{"compound": "LaCmAu2", "space_group": "P2_1/m", "method": "DFT-r2SCAN", "heat of formation [eV per atom]": -0.86}